| Formula | Symmetry | Case | Method | Remark | Result |
|---|---|---|---|---|---|
| 4-monolayer MoSe$_2$ film in the AbA/BcB/CaC/AbA configuration | - | sites lettered from the bottom, anions in capitals | optB86b-vdW | not checked against measurements; sensitive to the choice of valence shells | interlayer binding energy E$_b$ per interface 24.98 meV Å⁻² |
| 4H-SiC | #186 | vacant C site neighboring a vanadium substitutional on Si, on the hexagonal site of C and the hexagonal site of Si, net spin 1 μB at charge 0 and 0 μB at charge -1 | HSE06 + one-dimensional multiphonon theory | the spin is unsure; a lower electronic state was found; the carrier changes its orbital on the way; such values missed their lab check badly, and real capture can be far faster | direct non-radiative multiphonon capture cross-section for electrons at 300 K, defect initially in charge state 0 1.2e-19 cm²; direct non-radiative multiphonon capture cross-section for electrons at 150 K, defect initially in charge state 0 5.2e-20 cm²; direct non-radiative multiphonon capture cross-section for electrons at 450 K, defect initially in charge state 0 2.8e-19 cm²; electron capture coefficient C$_n$ at 300 K by direct multiphonon capture, initial charge state 0 2.3e-12 cm³/s; activation energy of the electron capture cross-section near 300 K, charge state 0 0.05 eV |
| H–Si(100)(2×1) with one Si–H bond per dimer atom | - | band of the symmetric C-H stretch of CH2 bonded to C and N (3 modes per cell) at the reacting site after the step Si-H* + Hf(NEt2)4 → Si-Hf(NEt2)3* + HNEt2, 1.2 nm² cell | rev-vdW-DF2 | the product may have lower forms | average length of the stretching bonds 1.113 Å |
| monoclinic HfO2 | P21/c | Ir on Hf's site, charge 0, spin 1/2, about C1 symmetry, nucleus: O with 1 Ir at 1.94 Å and 2 Hf at 2.06 to 2.16 Å, 1.94 Å from the atom with the most spin | r2SCAN on HSE06 geometries | - | ¹⁷O NQCC -5.35 MHz; atomic spin population (Voronoi partitioning) 0.082 electrons |